First-principles data

[PBEsol] Zr2In (#139): lowest ω_opt(Γ) (< 0 if imaginary) = 107.1 cm-1, e-ph resistivity at 300 K (I ∥ ab) = 29.86 micro-ohm cm, c-axis resistivity due to electron-phonon scattering at 300 K = 38.20 micro-ohm cm, λ = 0.623, electronic mean free path ℓ at 300 K = 3.736 nm
[PBEsol] wurtzite ZnTe (P63mc), -2.4% biaxial strain in the (10-10) plane: lowest ω_opt(Γ) (< 0 if imaginary) = 34.77 cm-1
[PBEsol] Cd4ZnS4Se (R3m), +3.6% biaxial strain in the (0001) plane, other dimensions held: lowest ω_opt(Γ) (< 0 if imaginary) = 31.39 cm-1
[BEEF-vdW] Ni2AuCd (#123), ε_[100] = -0.5%, uniaxial: lowest ω_opt(Γ) (< 0 if imaginary) = 77.07 cm-1
[PBEsol] rhombohedral Bi (R-3m), +1.6% biaxial strain in the (11-20) plane, other dimensions held: lowest ω_opt(Γ) (< 0 if imaginary) = 67.78 cm-1
[HSE06] Mg6InSn (#123): lowest ω_opt(Γ) (< 0 if imaginary) = 68.76 cm-1
[SevenNet-l3i5 (machine-learned potential)] ScPt2Pb (#225), in the ScCo2Pb lattice: lowest ω_opt(Γ) (< 0 if imaginary) = 98.55 cm-1
[LDA] GaAlNP (R3m): lowest ω_opt(Γ) (< 0 if imaginary) = 115.4 cm-1
[r²SCAN] As2O3 (#159), under 10 GPa pressure: lowest ω_opt(Γ) (< 0 if imaginary) = 83.83 cm-1, average ε_∞ = 5.221, mean long-wavelength refractive index = 2.285 [expt.: As2O3 (claudetite) at ambient pressure: refractive index 1.92 (biaxial crystal)]
[r²SCAN] AgCu8 (#139): lowest ω_opt(Γ) (< 0 if imaginary) = 61.87 cm-1
[r²SCAN] LuScIn4S8 (C2/m): lowest ω_opt(Γ) (< 0 if imaginary) = 50.13 cm-1
[PET-OMAD-S (machine-learned potential)] Si3C2 (Cm), -1.6% biaxial strain in the (001) plane: lowest ω_opt(Γ) (< 0 if imaginary) = 151.3 cm-1
[HSE06+D3] AgNCO (#11), under biaxial strain of +1% in the (001) plane: lowest ω_opt(Γ) (< 0 if imaginary) = 39.85 cm-1
[PET-MAD-S 1.6 (machine-learned potential)] Ga2AlBP4 (P3m1), +3% biaxial strain in the (10-10) plane: lowest ω_opt(Γ) (< 0 if imaginary) = 78.81 cm-1
[PET-OMat-S (machine-learned potential)] wurtzite CdTe, under +4.5% shear between [11-20] and [1-100]: lowest ω_opt(Γ) (< 0 if imaginary) = 27.28 cm-1
[PBEsol] V2ZnN (R-3m): lowest ω_opt(Γ) (< 0 if imaginary) = 128.8 cm-1, e-ph resistivity at 300 K (I ∥ ab) = 18.49 micro-ohm cm, c-axis resistivity due to electron-phonon scattering at 300 K = 13.86 micro-ohm cm, λ = 0.265, electronic mean free path ℓ at 300 K = 7.372 nm
[MACE-MPA-0 (machine-learned potential)] TaRh2Al (Fm-3m): lowest ω_opt(Γ) (< 0 if imaginary) = 125.4 cm-1
[PBEsol] Cd3ZnS3Te (#156), under biaxial strain of +3% in the (0001) plane: lowest ω_opt(Γ) (< 0 if imaginary) = 25.12 cm-1
[PBEsol] Li2MgSnSe4 (#82): lowest ω_opt(Γ) (< 0 if imaginary) = 60.35 cm-1
[PBEsol] Na3Ca3P2Sb (P-62m): lowest ω_opt(Γ) (< 0 if imaginary) = 99.49 cm-1
[rigid-ion Morse (force field)] Ca2SnO4 (Pbam), +3% biaxial strain in the (001) plane, other dimensions held: lowest ω_opt(Γ) (< 0 if imaginary) = 55.01 cm-1
[PET-OMAD-S (machine-learned potential)] In2Al3AsP4 (#160): lowest ω_opt(Γ) (< 0 if imaginary) = 39.70 cm-1
[LDA] Ga2SnTe (#122): lowest ω_opt(Γ) (< 0 if imaginary) = 45.89 cm-1
[PBEsol] SrBiAsO6 (#149), under biaxial strain of +2.4% in the (0001) plane, other dimensions fixed: lowest ω_opt(Γ) (< 0 if imaginary) = 107.1 cm-1